Computed values

Compound  Symmetry  Functional  E_form [eV/atom]
Au1 Cs2 K3 O2 Te1  P-4m2, no. 115  PBEsol  -1.04